Si(100)-p(2×2) (clean, buckled dimers), N atom (in C8H24N4Ta; bonded to 2 C and Ta; one of 3 alike) of reacted Ta(NMe2)5 (split into C6H18N3Ta (on Si) and 2 × C2H6N (on Si)), surface coverage 0.85 nm⁻² | r²SCAN ΔSCF on r²SCAN+rVV10 geometries (remark: its lab check passed, but had no case like this; other products may be lower) | core-level N 1s binding energy (from the vacuum level of the adsorbate-free surface, calibrated to one measured line): 404.34 eV
amorphous ternary oxide containing gallium and zinc in a mole ratio of 1 to 1, Ga atom (neighbours O at 1.83, 1.83, 1.90 and 1.90 Å; nearest metal Zn at 3.07 Å; 7.18 Å from the defect) at an O vacancy holding one H (charge 0; as H on metal; the missing O was bonded to 1 Ga and 3 Zn; nearest metals Zn at 2.0 Å, Zn at 2.0 Å, Ga at 2.0 Å, Zn at 2.1 Å and Zn at 3.6 Å) | LAK on r²SCAN geometries (remark: a learned potential made the glass; this form is never the stable one in HSE06) | net s spin on the atom (in its PAW sphere): 0.005 electrons | net p spin on the atom (in its PAW sphere): 0.005 electrons | net d spin on the atom (in its PAW sphere): 0.001 electrons
TiO2 in the rutile structure with Hf occupying 1 of the Ti sites in 8 formula units, Cm phase, epitaxially strained in the (110) plane to match MoO2, ideal rutile parent axes ordered a ≤ b | r²SCAN+rVV10 (remark: not checked against measurements; for one orientation of the dopants; the cell is polar, so this may be a frozen ferroelectric's response; undoped rutile TiO2 comes out much too soft; includes local shifts around the defects) | ionic polarization from formal charges: 5.9 μC/cm²
nitrogen incorporated in place of oxygen in a low-density amorphous InGaZnO4 network (mass density 4.75 g/cm³) | HISS (remark: a learned potential made the glass; not checked against measurements, and a related check on crystals missed; a single hole may be bound too weakly) | standard deviation over sites of the effective correlation energy U: 0.72 eV
Al-terminated θ-CuAl2(001) with an adlayer of N atoms, surface cell area 1.46 nm² | rev-vdW-DF2 (remark: the surface itself rearranges; lies above a mixture of thinner and denser layers in rev-vdW-DF2) | work function (2.7 per nm²): 4.53 eV | mean Bader charge per adsorbate (2.7 per nm²): -2.31 e | work function (5.5 per nm²): 4.95 eV | mean Bader charge per adsorbate (5.5 per nm²): -2.32 e | work function (8.2 per nm²): 4.26 eV | mean Bader charge per adsorbate (8.2 per nm²): -2.28 e
CH2CHCHCCH2* → CH2CCHCCH2* + H* on Mo(111) | r²SCAN+rVV10//rev-vdW-DF2 (remark: not checked against measurements) | reaction energy (each species adsorbed separately): -0.24 eV
reaction Ru(chd)(CO)* → Ru(chd)* + CO* on Ru(0001), chd: 1,3-cyclohexadiene | rev-vdW-DF2 (remark: this method puts whole depositions too far uphill) | reaction energy (each species adsorbed separately): 0.06 eV
the reaction Al(CH3)2ClF* → Al(CH3)ClF* + CH3* on Al/Rh-terminated RhAl(110) | harmonic transition-state theory on RPBE//rev-vdW-DF2 (remark: an earlier saddle may be higher) | log10 of the forward rate constant in s⁻¹ (200 °C): 7.1 | log10 of the forward rate constant in s⁻¹ (300 °C): 7.8 | log10 of the forward rate constant in s⁻¹ (400 °C): 8.4 | log10 of the backward rate constant in s⁻¹ (300 °C, per site at unit coverages): 6.0
amorphous InGaZnO_x (In/Ga/Zn molar ratio 1/2/1), Ga atom (bonded to 4 O; 2.86 Å from the defect) at an O vacancy (charge 0; the missing O was bonded to 1 In and 2 Ga; nearest metals Ga at 1.4 Å, In at 1.7 Å, Ga at 2.9 Å, Zn at 3.3 Å and Ga at 3.4 Å) | r2SCAN (remark: such values missed their lab check; a learned potential made the glass) | quadrupole coupling C_Q of ⁷¹Ga: 24.3 MHz | field-gradient asymmetry η: 0.08
wurtzite GaN (P63mc), Si on Ga's site next to a vacancy of N, net spin 1 μB at charge +3 and 0 μB at charge +2, in a metastable form at charge +3 | r2SCAN (remark: one charge is never the lowest (negative U); the pair isn't bound at some charges; one charge would lose its carrier to a band; from an extrapolated curve; such values missed their lab check) | relaxation energy (charge +3, from the geometry of charge +2): 0.68 eV | Huang Rhys factor (charge +3, from the geometry of charge +2): 25
the gas-phase reaction InF(OH)2 → In(OH)2 + F | ωB97M(2)//PBE0-D3(BJ) (remark: not checked against measurements) | bond dissociation enthalpy at 298 K: 447.5 kJ/mol
reaction Ti(N(CH3)2)2(NH)Cl2* → Ti(N(CH3)2)2Cl2* + NH* on N/Ti-terminated TiN(100) | rev-vdW-DF2 (remark: this method missed its lab check) | activation barrier from the adsorbed reactant: 2.18 eV
ZrO2 (polar orthorhombic Pca2₁) doped with Ba on 3.12% of the cation sublattice and charge-balanced by vacancies on 1.56% of O sites, (001) film biaxially strained by +2%, one Zr31BaO63 SQS, P reversal in 32 f.u., lowest path found, path unconstrained | PBEsol (remark: not checked against measurements; the path passes a structure below both polar states; its saddle is one of uniform reversal) | switching barrier: 19.3 meV per formula unit
gas-phase reaction SiH2Br2 + H2O → SiH2Br(OH) + HBr | PBE0-D3(BJ) | magnitude of the transition state's imaginary frequency: 162 cm-1 | O-H distance in the transition state (breaking bond): 1.075 Å | Si-Br distance in the transition state (breaking bond): 2.787 Å | Br-H distance in the transition state (forming bond): 1.867 Å | Si-O distance in the transition state (forming bond): 1.774 Å
Rh(Me-amd)(CO)2 adsorbed on Si-terminated MnP-type RhSi(011) (axes b < a < c), Me-amd: N,N'-dimethylacetamidinate | RPBE//rev-vdW-DF2 (remark: the same calculation in rev-vdW-DF2 missed its lab check; some starts fell apart, so it may be short-lived) | adsorption energy (negative if bound): -1.62 eV | formation energy (against Rh(s), CH4(g), NH3(g), H2O(g) and H2(g)): 8.19 eV
clean RuAl(110), N atom (in C6H18N3Si; bonded to 2 C and Si, and to Ru of the surface) of reacted SiH(NMe2)3 (split into C6H18N3Si (on Ru) and H (on Ru)), surface coverage 1.00 nm⁻² | r²SCAN on r²SCAN+rVV10 geometries (remark: other products may be lower) | Bader charge of N (ground state): -1.40 e | Bader charge of N (with the core hole, counting its charge): -1.28 e | adsorbate's gain of Bader electrons with the core hole (which overstates the charge transfer): 0.67